Computed values

| compound | space group | system | theory | remark | result | expt. |
|---|---|---|---|---|---|---|
| B-Nb2O5 | C2/c | Zn substituting for Nb, 1 in 8 | r²SCAN50 | - | calculated gap between filled and empty levels 5.224 eV; net spin moment of the cell 3 μB; largest spin moment on one atom 1.174 μB | - |
| Ga3As2Sb | No. 146 | Sb_{i}⁰, supercell of 24 atoms | mBEEF | - | calculated gap between filled and empty levels 0.000 eV | - |
| In2SeS | P63mc | - | rVV10 | - | calculated gap between filled and empty levels 0.152 eV | - |
| InGa2As2Sb | No. 8 | - | N12 | - | calculated gap between filled and empty levels 0.096 eV | - |
| triclinic CuWO4 | - | Cd_{W}, sublattice concentration 1/4 | revM11 | not the ground state | calculated gap between filled and empty levels 6.479 eV; net spin moment of the cell 2 μB; largest spin moment on one atom 0.978 μB | - |
| MnAl5 | No. 189 | V_{Al}⁰ (next to 10 Al and 2 Mn), supercell of 36 atoms | DFT (r2SCAN) | doubtful: the moment doesn't fit the electron count, so bands are partly filled on this k-mesh | calculated gap between filled and empty levels 0.000 eV | - |
| Sc3GaN4 | No. 47 | Si_{N} (site 4 of 5), doped with 12.5% silicon | BLYP | - | calculated gap between filled and empty levels 0.000 eV | - |
| Hg3Zn5S6Se2 | P3m1 | neutral Hg vacancy (site 1 of 3), 48-atom cell | DFT-PBEsol | - | calculated gap between filled and empty levels 0.000 eV | - |
| WMoSe3Te | P-3m1 | I substituting for Te, 1 in 8 | HSE06+D3(BJ) | - | calculated gap between filled and empty levels 0.000 eV | - |
| Ca4IrO6 | R-3c | - | TASK | - | calculated gap between filled and empty levels 0.000 eV | - |
| RuAl2 | No. 70 | Na_{Al}, doped with 25% sodium | DFT-PBEsol | - | calculated gap between filled and empty levels 0.000 eV | - |
| Na2Ga2GeSe6 | No. 43 | Al_{Ge}, sublattice concentration 1/4 | DD-r²SCANH | - | calculated gap between filled and empty levels 0.000 eV; net spin moment of the cell 1 μB; largest spin moment on one atom 0.175 μB | - |
| ε-In2S3 | - | Te_{S}, sublattice concentration 1/24 | DFT (LDA) | - | calculated gap between filled and empty levels 0.088 eV | - |
| In8As7Sb | R3 | - | hybrid DFT (HSE06) | - | calculated gap between filled and empty levels 0.026 eV | - |
| SnGe11Si2 | No. 8 | - | DFT (LDA) | - | calculated gap between filled and empty levels 0.000 eV | - |
| Cs2KCuF6 double perovskite | - | - | PBE0-1/3 | - | calculated gap between filled and empty levels 6.325 eV; largest spin moment on one atom 1.371 μB | - |
| rock-salt PbSe | - | - | DFT (LDA) | - | calculated gap between filled and empty levels 0.000 eV; calculated widest gap near the Fermi level 0.267 eV | band gap = 0.26 eV (rocksalt, direct) |
| α-cristobalite SiO2 | - | Pd_{Si}, sublattice concentration 1/8 | hybrid DFT (HSE06) | - | calculated gap between filled and empty levels 1.838 eV; net spin moment of the cell 2 μB; largest spin moment on one atom 0.732 μB | - |
| GaAlPSb | P2/m | - | optB88-vdW | - | calculated gap between filled and empty levels 0.000 eV | - |
| Cr4CoGaS8 | No. 216 | Bi_{S} (next to 1 Co and 3 Cr), sublattice concentration 1/32 | r²SCAN+rVV10 | - | calculated gap between filled and empty levels 0.000 eV | - |
| Pb2CdSnSe4 | No. 166 | V_{Pb}⁰, supercell of 32 atoms | hybrid DFT (HSE06) | - | calculated gap between filled and empty levels 0.337 eV | - |
| MgCdHg6S8 | No. 111 | Br_{S} (next to 1 Cd and 3 Hg), sublattice concentration 1/16 | DFT-PBEsol | - | calculated gap between filled and empty levels 0.000 eV | - |
| In6As5Sb | C2 | neutral In-on-As antisite (site 4 of 5), 36-atom cell | DFT (r2SCAN) | doubtful: the moment doesn't fit the electron count, so bands are partly filled on this k-mesh | calculated gap between filled and empty levels 0.000 eV | - |
| GaAl6N3P4 | No. 160 | Ga_{Al}⁰ (site 5 of 6), supercell of 42 atoms | DFT-PBEsol | doubtful: the cell isn't fully relaxed | calculated gap between filled and empty levels 0.000 eV | - |
| Ga7N4P3 | No. 8 | C_{N} (site 2 of 4), sublattice concentration 1/12 | r²SCAN+rVV10 | - | calculated gap between filled and empty levels 0.000 eV | - |
| rhombohedral BaTiO3 | - | Lu_{Ti}, sublattice concentration 1/7 | hybrid DFT (HSE06) | - | calculated gap between filled and empty levels 0.000 eV | - |
| Ga2Al3As4Sb | No. 44 | As_{Al}⁰ (site 1 of 3), supercell of 30 atoms | DFT (LDA) | - | calculated gap between filled and empty levels 0.137 eV | - |
| La2PtN2 | No. 139 | - | optB88-vdW | - | calculated gap between filled and empty levels 0.000 eV | - |
| Ca6PtO8 | No. 225 | Li_{i}⁰, supercell of 30 atoms | HSE03 | - | calculated gap between filled and empty levels 1.651 eV; net spin moment of the cell 1 μB; largest spin moment on one atom 0.578 μB | - |
| ZrSnS3Se | No. 12 | In_{Sn} (next to 4 S and 2 Se), sublattice concentration 1/4 | vdW-DF-cx | - | calculated gap between filled and empty levels 0.000 eV | - |
| In5AlN5As | P3m1 | - | OFR2 | - | calculated gap between filled and empty levels 0.000 eV | - |
| TaNb7As3P5 | No. 5 | V_{P}⁰ (site 1 of 3), supercell of 32 atoms | hybrid DFT (HSE06) | - | calculated gap between filled and empty levels 0.000 eV | - |